Calculated properties

cleavage of the ReCl2–O bond in gas-phase ReOCl2
functional: PBE0-D3(BJ)//ωB97X-D3(BJ)
remark: not checked against measurements
bond dissociation energy D_0: 6.28 eV

gas-phase dissociation SnMe3(vinyl) → SnMe3 + C2H3
functional: ωB97M-V//ωB97X-D3(BJ)
remark: not checked against measurements
bond dissociation energy D_0: 3.31 eV

the gas-phase dissociation InMe2(nPr) → InMe2 + nPr
functional: CCSD(T)//ωB97X-D3(BJ)
remark: not checked against measurements
bond dissociation energy D_0: 2.58 eV

gas-phase dissociation SiCl2(NEt2) → SiCl(NEt2) + Cl
functional: B2GP-PLYP-D3(BJ)//ωB97X-D3(BJ)
remark: not checked against measurements
bond dissociation energy D_0: 2.68 eV